Simulation summary

| compound | symmetry | case | functional | remark | result |
|---|---|---|---|---|---|
| planar-constrained hexagonal h-Al0.75Sc0.25N doped with Hf on 6.25% of cation sites and charge-balanced by 2.08% cation vacancies | - | clamped to the wurtzite phase's (0001) plane at +2% biaxial strain, one quasi-random Al32Sc12Hf3N48 cell | r²SCAN+rVV10 | not checked against measurements | energy referenced to the wurtzite film 98.3 meV per formula unit |
| amorphous Al2O3 network | - | one triplet O2 molecule, at one cell's bottleneck, centred 1.63 Å from the nearest atom of the undisturbed glass, closest contact O to Al 2.02 Å | rev-vdW-DF2 on r²SCAN+rVV10 geometries | not checked against measurements; a learned potential made the glass; bonds of the glass change; the search can miss sites where the gas takes an electron or reacts; for the intact gas, which may also react with the glass; what the saddle joins is unconfirmed; the gas is partly an ion, which semilocal DFT favours; some of the gas's spin passes to the glass; the barrier is only a lower bound for its path; a lower path may be missing; the top is approximate, as no saddle converged | E_TS − E_gas for permeation (TS: highest point of the easiest path through the glass, gas: free-gas reference state) 4.17 eV; activation energy for diffusion, from the most stable site to the top of the easiest path through the glass 3.42 eV |
| cubic Y2O3 | Ia-3 | Hf–Zr defect pair (HfY–ZrY), charge +1, spin 1/2, on the Y site with 6 O at a mean 2.28 Å and the Y site with 6 O at a mean 2.28 Å, about C1 symmetry, nucleus: Hf with 6 O at 2.09 to 2.13 Å, part of the defect, 4.04 Å from the atom with the most spin | DFT-HSE06 | hardly checked against measurements for such a metal; the isotropic part lacks core polarization | principal component of A(¹⁷⁷Hf) with the smallest absolute value 16.7 MHz; ¹⁷⁷Hf principal hyperfine coupling constant (middle by magnitude) 16.9 MHz; ¹⁷⁷Hf A-tensor eigenvalue of largest magnitude 17.6 MHz |
| Pt | Fm-3m | suspended (111)-oriented film, 0.68 nm in thickness,, 3 atomic layers, with 7.5 F atoms/nm² adsorbed in an ordered layer on the top face | RPBE on rescaled PBEsol geometries | - | Fermi-level DOS normalized per conductor atom 1.83 states/(eV atom) |
| decomposition of surface-bound Mo(C6H6)2 to surface-bound Mo(C6H6) and C6H6 on silicon-terminated Mo5Si3(110) | - | - | rev-vdW-DF2 | this method missed its lab check; the path may rise further; only an estimate, as no saddle converged | activation energy from the adsorbed reactant 2.26 eV; transition-state level on the energy profile, with the gas-phase reactant as zero 1.19 eV |
| hydroxyl-covered monoclinic HfO2(-111) with OH densities of 2.3 nm⁻² (terminal) and 2.3 nm⁻² (bridging) | - | C atom (in C6H14O3V; bonded to H, O and 2 C; one of 2 alike) of the adsorbed product of the step O-H* + VO(OiPr)3 → O-VO(OiPr)2* + iPrOH, coverage 0.76 per nm² | r²SCAN ΔSCF on r²SCAN+rVV10 geometries | its lab check passed, but had no case like this; the product may have lower forms | C 1s BE (vs. E_vac of the adsorbate-free surface, one-point calibration to experiment) 291.21 eV |
| Al(N(CH3)2) adsorbed on Al/Cu-terminated θ-CuAl2(101) | - | - | r²SCAN+rVV10//rev-vdW-DF2 | the same calculation in rev-vdW-DF2 missed its lab check | formation energy (reference phases: Al(s), CH4(g), NH3(g), H2(g)) 0.88 eV |
| wurtzite AlN | P63mc | Ru on Al's site, charge -2, spin 3/2, about C3v symmetry, nucleus: Al with 4 N at 1.87 to 1.91 Å, 5.26 Å from the atom with the most spin, mean of 6 alike | DFT-HSE06 | - | ²⁷Al quadrupolar coupling constant 2.24 MHz; EFG asymmetry parameter η 0.69; net spin within the atom's Voronoi cell 0.002 electrons; s contribution to the site's PAW-sphere spin magnetisation 0.001 electrons; integrated p spin density inside the atomic PAW sphere 0.001 electrons |
| h-BN | P63/mmc | Be on B's site next to N on B's site, at the measured lattice, charge 0, spin 1/2, about Cs symmetry, nucleus: N with 3 B at 1.43 to 1.44 Å, 2.89 Å from the atom with the most spin | DD-PBE0 on HSE06 geometries | the sign means little, as η is near 1 | ¹⁴N quadrupole coupling constant e²qQ/h -0.19 MHz |
| diamond(110) covered with H | - | neutral Sn atom on C's site, 1.07 nm² cell | r²SCAN+rVV10 | - | q_Bader(Sn), fifth atomic layer 1.77 e |
| Cl at an interstitial site in a-Ga2O3 | - | at a site where it rests at charge -1 as a chloride ion, with Cl bonded to Ga at 2.37 Å, Ga at 2.46 Å, Fermi level at the conduction band minimum, against ½Cl2 | HISS | a learned potential made the glass; not checked against measurements; one site in one model; includes a lasting rearrangement of the glass | defect formation energy, q = -1 -1.98 eV |
| VSi2 | P6222 | randomly distributed Si vacancies, 5.8 per 100 lattice sites, or 9% of the Si sites, begun with parallel moments | r²SCAN on PBEsol geometries | this functional tends to overestimate metals' moments | density of states at the Fermi level 0.47 states/(eV atom) |
| Ge(100)-(2×1):H with one H bonded to each Ge of every dimer | - | those unreacted Ge-H bonds that were held in place (7 per cell) around the step Ge-H* + SiMe3(NMe2) → Ge-NMe2* + SiHMe3, 1.3 nm² cell | finite-field PBEsol | not checked against measurements; the product may have lower forms; each bond is taken as a local mode | total stretching-mode intensity I_IR after the reaction step (surface-normal field) 152 km/mol |
| Ru(EtCp)2 adsorbed on Ru(10-15) precovered with 1.2 (EtCp) per nm² | - | 1.69 nm² cell | RPBE//rev-vdW-DF2 | the same calculation in rev-vdW-DF2 missed its lab check on clean surfaces; an adsorbate's ring lies on the surface, and has nearly left its metal; an adsorbed state may be short-lived | surface binding energy of the adsorbate, E_b (negative if bound) 0.33 eV; change in adsorption energy relative to the clean surface (positive = weaker binding) 0.04 eV |
| cyclo[CH2CH2CHCHCH2CHCHCH](ads) + O(ads) → cyclo[CH2CHCHCH2CHCHCHCH](ads) + OH(ads) on Rh(100) | - | - | harmonic transition-state theory on optB88-vdW//rev-vdW-DF2 | the same calculation in rev-vdW-DF2 missed its lab check on barriers | log10 of the site-normalized forward rate constant in s⁻¹ at unit coverages, 200 °C 4.6; log10 of the site-normalized forward rate constant in s⁻¹ at unit coverages, 300 °C 6.0; log10 of the site-normalized forward rate constant in s⁻¹ at unit coverages, 400 °C 6.9; base-10 logarithm of the per-site reverse rate constant in s⁻¹ at 300 °C and unit coverages 1.1 |
| reaction MoCp2Cl2* → Mo(cyclo[CCHCHCHCH])CpCl2* + H* on Mo(110) precovered with 11.4 O per nm² | - | 1.75 nm² cell | rev-vdW-DF2 | this method missed its lab check on clean surfaces' barriers; the layer has a lower arrangement that the search missed; the layer rearranges into a higher form than its reference, and a lower one may exist | activation energy from the adsorbed reactant 1.45 eV |